1. (001)-oriented Mg$_{2}$LaY$_{2}$ surface (Cmcm), 8.2 Å thick: HSE12s DOS near E$_{F}$ (about ±0.2 eV) 1.131 states/eV per atom
2. Hf3TaFe4 (P4/mmm): DFT-r2SCAN DOS near E$_{F}$ (about ±0.2 eV) 0.447 states/eV per atom, spin polarization near the Fermi level 53.32 %, largest atomic spin magnetic moment 1.268 μB
3. (101)-oriented Sc$_{5}$Cu$_{4}$Al surface (P4/mmm), 12.6 Å thick: BEEF-vdW (remark: doubtful) DOS near E$_{F}$ (about ±0.2 eV) 0.904 states/eV per atom
4. (100)-oriented indium bismuthide surface (P4/nmm), 9.8 Å thick: DFT (LDA) (remark: doubtful) DOS near E$_{F}$ (about ±0.2 eV) 0.399 states/eV per atom
5. (110)-oriented Co$_{3}$Pt$_{5}$ surface (P4/mmm), 3.8 Å thick: r²SCAN+SOC DOS near E$_{F}$ (about ±0.2 eV) 0.938 states/eV per atom, largest atomic spin magnetic moment 2.255 μB, maximum absolute site-resolved orbital moment m$_{orb}$ 0.125 μB
6. (110)-oriented CoNi$_{3}$Cu$_{2}$ surface (P4mm), 5.2 Å thick: GAM (remark: doubtful) DOS near E$_{F}$ (about ±0.2 eV) 1.490 states/eV per atom, spin polarization near the Fermi level -81.02 %
7. (101)-oriented CaNi$_{2}$Cu$_{4}$ surface (I4/mmm), 11.3 Å thick: vdW-DF-cx DOS near E$_{F}$ (about ±0.2 eV) 0.530 states/eV per atom
8. (110)-oriented MgHfIr$_{2}$ surface (Fm-3m), 8.9 Å thick: DFT-r2SCAN (remark: doubtful) DOS near E$_{F}$ (about ±0.2 eV) 0.397 states/eV per atom
9. Ti$_{3}$Co$_{2}$Al$_{3}$ (P-62m): DFT-r2SCAN DOS near E$_{F}$ (about ±0.2 eV) 0.415 states/eV per atom
10. Pd3Te2 (R32): r²SCAN+rVV10 DOS near E$_{F}$ (about ±0.2 eV) 0.325 states/eV per atom
11. (100)-oriented ScFeSi surface (P4/nmm), 11.7 Å thick: DFT-r2SCAN (remark: doubtful) DOS near E$_{F}$ (about ±0.2 eV) 0.616 states/eV per atom, spin polarization near the Fermi level -17.56 %, largest atomic spin magnetic moment 2.424 μB
12. MgRhPdZn (F-43m): HISS+SOC DOS near E$_{F}$ (about ±0.2 eV) 0.183 states/eV per atom, average band velocity magnitude at E$_{F}$ 9.804 10⁵ m/s